## beta-trisilicon tetranitride, H interstitial, defect charge 0, electron spin 1/2, local symmetry ~C3h
DD-PBE0 on HSE06 geometries results
remark: this charge is never the stable one
total spin population on the H atoms: 0.81 electrons
total spin population on the N atoms: 0.19 electrons
total spin population on the Si atoms: 0.00 electrons